Computed values

ordered Ba₀.₅Sr₀.₅Sb (Cm), recoil-free γ-ray resonance absorption by antimony-121 / r2SCAN+rVV10 / mean isomer shift δ with respect to InSb 0.48 mm/s
Bi₂ZnCrO₆ (Cm) / r2SCAN+U / calculated electronic band gap 1.01 eV
AgPtH₂Cl₈ (C2/m) / r2SCAN+rVV10 / formation enthalpy -0.63 eV per atom
Fe₄NiIrSi₂ (P-4m2) / r2SCAN / shear elastic modulus 89.4 GPa / elastic modulus (E) 237 GPa / Poisson's ratio σ 0.33 / theoretical density 9.42 g cm⁻³ / bulk modulus (K) 226 GPa / universal anisotropy index (5G_V/G_R + K_V/K_R − 6) 1.3
K3PaGe2O8 (P-3m1) / r2SCAN / shortest Ge–O distance 1.67 Å / shortest Pa–O distance 2.17 Å / shortest K–O distance 2.45 Å
Sr3U4N9 (R3) / r2SCAN / effective hole mass parallel to the ab plane 9.9 m_0 / hole mass parallel to the c-axis 5.7 m_0
Fe13Ir3 (P4/mmm) / r2SCAN / magnitude of the spin contribution to the iridium magnetic moment in the presence of SOC 0.74 Bohr magnetons / net spin magnetic moment including spin–orbit interaction 38.72 μB per formula unit
Sc₆ZnAl₃ (P2₁/m) / r2SCAN (remark: metallic, and in good metals electrons carry most of the heat) / B/G 1.90 / longitudinal acoustic velocity 6.10 km/s / transverse wave speed c_T 3.39 km/s / mean sound speed 3.78 km/s / Θ_D 413 K / κ_ph,min 0.96 W/(m K)